[rSCAN] B1 K1 N2 Na2 (I4/mmm): mean atomic volume = 15.1 Å3/atom
[DFT-r2SCAN] B1 Cu2 Ga1 S4 (I-4) (remark: without LO-TO splitting): maximum zone-center phonon frequency (no LO-TO splitting) = 599 cm⁻¹